DFT results

| Compound | Space group | Case | Method | Result |
|---|---|---|---|---|
| TiNbN$_2$ | No. 187 | - | vdW-DF-C09 | electronic density of states near the Fermi level (within about 0.2 eV) 0.616 states/eV per atom; mean Fermi velocity ⟨v$_F$⟩ 2.428 10⁵ m/s |
| PbCP$_2$H$_5$I$_3$ | No. 38 | - | PBE+D3(BJ) | theoretical energy gap 0.85 eV |
| Ta3Se2S4 | - | sheet | GGA-PBE | E$_{form}$ -0.99 eV atom⁻¹ |
| Mo$_4$S$_3$Se$_2$Te$_3$ | No. 6 | +3% (001) biaxial strain | PBE+D3(BJ) | cell volume per atom 21.4 Å^3/atom |